Simulation summary

At the r²SCAN+SOC level, the scandium vanadium antimonide ScVSb (No. 62) shows an orbital moment per V atom (M ∥ c) of -0.019 μ_B.
At the r²SCAN+SOC level, the V-Ru-Ga compound V2RuGa (No. 71) shows a ruthenium orbital moment m_orb for S ∥ a of 0.020 μ_B, a V orbital moment for magnetization along the b axis of -0.018 μ_B and a Ru orbital moment for magnetization along the b axis of 0.017 μ_B.
At the r²SCAN+SOC level, the Nb-Fe-Al compound Nb3Fe8Al (No. 156) shows an orbital moment per Al atom (M ∥ c) of -0.003 μ_B and an aluminum orbital moment m_orb for S ∥ a of -0.003 μ_B.
At the r²SCAN+SOC level, the Hf-Mn-Co compound Hf3Mn2Co7 (No. 166) shows a manganese orbital moment m_orb for S ∥ a of 0.014 μ_B.
According to r²SCAN+SOC, the strontium iron phosphide SrFe2P2 (No. 139) has an orbital moment per Fe atom (M ∥ c) of 0.046 μ_B and a Fe orbital moment for magnetization along [1 −1 0] of 0.051 μ_B.
At the r²SCAN+SOC level, the Fe-Al compound FeAl (No. 74) shows an iron orbital moment m_orb for S ∥ a of 0.060 μ_B and a m_orb(Fe) for M ∥ [0 1 0.46] of 0.052 μ_B.
At the r²SCAN+SOC level, the strontium chromium manganese phosphide SrCrMnP2 (No. 119) shows an orbital moment per Mn atom (M ∥ c) of 0.011 μ_B, a chromium orbital moment m_orb for S ∥ a of -0.015 μ_B and a manganese orbital moment m_orb for S ∥ a of 0.010 μ_B.
According to r²SCAN+SOC, the chromium nickel boride Cr2NiB2 (No. 127) has an orbital moment per Cr atom (M ∥ c) of -0.008 μ_B and a chromium orbital moment m_orb for S ∥ a of -0.009 μ_B.
At the r²SCAN+SOC level, the barium manganese carbide BaMnC (No. 129) shows an orbital moment per Ba atom (M ∥ c) of 0.001 μ_B, an orbital moment per Mn atom (M ∥ c) of 0.020 μ_B, a barium orbital moment m_orb for S ∥ a of 0.002 μ_B and a manganese orbital moment m_orb for S ∥ a of 0.011 μ_B.
At the r²SCAN+SOC level, MnSn3Se4 (Cmmm) shows a m_orb(Mn) for M ∥ [0.06 1 0] of 0.012 μ_B and a m_orb(Mn) for M ∥ [1 −0.03 0] of 0.015 μ_B.
According to r²SCAN+SOC, the lead manganese indium bromide PbMnInBr5 (No. 15) has a m_orb(Mn) for M ∥ [1 0 0.12] of 0.015 μ_B and a Mn orbital moment for magnetization along the b axis of 0.014 μ_B.
At the r²SCAN+SOC level, the V-Fe-Ga compound V3Fe2Ga2 (No. 166) shows an orbital moment per Fe atom (M ∥ c) of 0.037 μ_B and an iron orbital moment m_orb for S ∥ a of 0.045 μ_B.
At the r²SCAN+SOC level, Cr3Ru (P4/mmm) shows an orbital moment per Ru atom (M ∥ c) of 0.067 μ_B and a ruthenium orbital moment m_orb for S ∥ a of 0.084 μ_B.
According to r²SCAN+SOC, MnRh3Al4 (Pmmm) has a manganese orbital moment m_orb for S ∥ a of 0.009 μ_B and an orbital moment per Mn atom (M ∥ c) of 0.027 μ_B.
According to r²SCAN+SOC, the manganese palladium nitride Mn2PdN (No. 166) has a m_orb(Mn) for M ∥ [0.50 1 −0.01] of 0.002 μ_B and a manganese orbital moment m_orb for S ∥ a of 0.004 μ_B.
According to r²SCAN+SOC, the V-Mn-Ru compound V5MnRu6 (No. 65) has a manganese orbital moment m_orb for S ∥ a of 0.019 μ_B and a Mn orbital moment for magnetization along the b axis of 0.018 μ_B.
According to r²SCAN+SOC, the Fe-Ni compound Fe2Ni3 (No. 12) has a m_orb(Fe) for M ∥ [1 0 0.30] of 0.065 μ_B and a Fe orbital moment for magnetization along the b axis of 0.055 μ_B.
According to r²SCAN+SOC, FeCo2 (C2/m) has a m_orb(Fe) for M ∥ [−0.32 0 1] of 0.052 μ_B and a Fe orbital moment for magnetization along the b axis of 0.052 μ_B.
According to r²SCAN+SOC, the sodium chromium iridium sulfide Na4CrIr3S8 (No. 166) has a m_orb(Cr) for M ∥ [−0.42 −0.85 1] of -0.022 μ_B, a m_orb(Ir) for M ∥ [−0.42 −0.85 1] of 0.016 μ_B and a chromium orbital moment m_orb for S ∥ a of -0.014 μ_B.
According to r²SCAN+SOC, YMoMnSi2 (I-4m2) has an orbital moment per Mn atom (M ∥ c) of 0.027 μ_B, an yttrium orbital moment m_orb for S ∥ a of -0.007 μ_B, a molybdenum orbital moment m_orb for S ∥ a of 0.011 μ_B and a manganese orbital moment m_orb for S ∥ a of 0.018 μ_B.
At the r²SCAN+SOC level, Mn2VGa (P4/mmm) shows an orbital moment per Mn atom (M ∥ c) of 0.010 μ_B, an orbital moment per Ga atom (M ∥ c) of -0.004 μ_B, a manganese orbital moment m_orb for S ∥ a of 0.010 μ_B and a gallium orbital moment m_orb for S ∥ a of -0.001 μ_B.
At the r²SCAN+SOC level, Zr3FeRu2 (P4/mmm) shows an orbital moment per Fe atom (M ∥ c) of 0.027 μ_B and an iron orbital moment m_orb for S ∥ a of 0.024 μ_B.
At the r²SCAN+SOC level, the Ni-Pd-Ag compound NiPd8Ag2 (No. 12) shows a m_orb(Ni) for M ∥ [0.26 0 1] of 0.080 μ_B and a m_orb(Ni) for M ∥ [1 0 −0.85] of 0.079 μ_B.
According to r²SCAN+SOC, MnBrF (No. 11) has a Mn orbital moment for magnetization along the b axis of 0.007 μ_B and a m_orb(Mn) for M ∥ [−0.37 0 1] of 0.007 μ_B.
At the r²SCAN+SOC level, the Cr-Fe-Ni compound CrFeNi2 (No. 123) shows an orbital moment per Cr atom (M ∥ c) of -0.008 μ_B, an orbital moment per Fe atom (M ∥ c) of 0.058 μ_B, a chromium orbital moment m_orb for S ∥ a of 0.001 μ_B and an iron orbital moment m_orb for S ∥ a of 0.051 μ_B.
According to r²SCAN+SOC, K2TcBr5Cl (No. 107) has an orbital moment per Tc atom (M ∥ c) of 0.033 μ_B and a Tc orbital moment for magnetization along [1 −1 0] of 0.015 μ_B.
According to r²SCAN+SOC, the Co-Ir compound CoIr (No. 123) has a cobalt orbital moment m_orb for S ∥ a of 0.063 μ_B.
At the r²SCAN+SOC level, the Ti-Nb-Bi compound Ti4Nb3Bi (No. 123) shows an orbital moment per Ti atom (M ∥ c) of -0.023 μ_B and a titanium orbital moment m_orb for S ∥ a of -0.026 μ_B.
At the r²SCAN+SOC level, BaMnTeO6 (No. 149) shows a m_orb(Mn) for M ∥ [0.06 0 1] of -0.015 μ_B and a m_orb(Mn) for M ∥ [1 0 −0.04] of -0.016 μ_B.
At the r²SCAN+SOC level, the Ti-Mn-Pt compound TiMn4Pt15 (No. 123) shows an orbital moment per Ti atom (M ∥ c) of 0.004 μ_B and a Ti orbital moment for magnetization along [110] of 0.003 μ_B.
According to r²SCAN+SOC, InSnVF6 (P1) has a m_orb(V) for M ∥ [0.19 −0.03 1] of -0.040 μ_B and a m_orb(V) for M ∥ [1 −0.64 −0.44] of -0.038 μ_B.
According to r²SCAN+SOC, the Mn-Ru-Pd-Al compound MnRuPdAl (No. 216) has an Al orbital moment for magnetization along [110] of -0.001 μ_B.